{"compound": "aluminum phosphide", "space_group": "F4̄3m", "system": "stretched along [100], otherwise unconstrained", "method": "r²SCAN", "distance between the Al-P neighbours that the load stretches most (at 0% tensile strain) [Å]": 2.370, "distance between the Al-P neighbours that the load stretches most (at 1% tensile strain) [Å]": 2.373, "distance between the Al-P neighbours that the load stretches most (at 2.5% tensile strain) [Å]": 2.378, "distance between the Al-P neighbours that the load stretches most (at 5% tensile strain) [Å]": 2.387, "distance between the Al-P neighbours that the load stretches most (at 7.5% tensile strain) [Å]": 2.398, "distance between the Al-P neighbours that the load stretches most (at 10% tensile strain) [Å]": 2.410}